formula  symmetry  method  remark  ΔE$_f$ [eV/atom]
rhombohedral TiNbMo$_3$  R3m, No. 160  r2SCAN meta-GGA  -  -0.15
BaCoRhGe2  I-4m2  HSE06 hybrid DFT  doubtful: it includes the strain energy of another functional's geometry  -0.50
trigonal Zr$_2$Pt$_2$Se$_7$Te  P3m1, No. 156  r2SCAN+rVV10  -  -0.99
tetragonal Cu$_2$TlAlSe$_4$  I-4, No. 82  SevenNet-l3i5 (machine-learned potential)  -  -0.44